(1 0 0)-oriented Cs2SnCl4Br2 surface in I4/mmm, No. 139, 11.3 Å film; DFT-LDA; ionization potential 6.88 eV
Ga4P2AsSb in P2221, Sn substituting for As, 1 in 4; TM (remark: doubtful); net spin moment of the cell 0.252 μB; largest spin moment on one atom 0.056 μB
Hf5RuRh4 in P4/mmm, No. 123; GGA-PBEsol; volume 16.8 Å³/atom
ZrNb2CN2 in P-3m1, (10-10) surface, 8.2 Å film; r2SCAN+SOC; work function 4.04 eV
WMo2Se2Te4 in P-6m2, No. 187, substitutional antimony on the tungsten site, 1 in 4; HSE; theoretical gap between filled and empty levels 0.000 eV
(1 0 0)-oriented BaGaSbF surface in P4/nmm, No. 129, 9.6 Å film; HSE; theoretical smallest direct gap 0.994 eV
BaSrRh6Zn4 in P6/mmm, No. 191; r2SCAN+SOC; volume 17.8 Å³/atom
Ag2HPS4 in P1, No. 1; PET-OMat-S (machine-learned potential); bulk modulus 20 GPa
Sr2RuCo3Ge4 in C222, No. 21, substitutional lead on the germanium site (next to 4 Co), 1 in 12; SOGGA11; density of states within about 0.4 eV of the Fermi level 0.629 states/eV per atom
(0 0 1)-oriented Ir2Pt surface in Cmcm, No. 63, 9.6 Å film; r2SCAN+rVV10; surface energy 3.18 J/m2
RbSeS2 in P1, No. 1; r²SCAN (remark: doubtful: it relaxed to a cell whose proportions differ from the given one's by over 8%); elastic Debye temperature 127.4 K
Fr3K2AgSb2 in R-3m, No. 166, substitutional phosphorus on the antimony site, 1 in 8; BEEF-vdW; theoretical widest gap near the Fermi level 0.744 eV; theoretical gap between filled and empty levels 0.744 eV